Within DFT-PBE, the (100) facet of WIrO₄ in Cmmm (d_slab = 6.5 Å) is found to have a work function Φ of 5.61 eV. Within DFT-PBE, WTiO4 in I-4m2 is found to have an E_f of -2.36 eV/atom.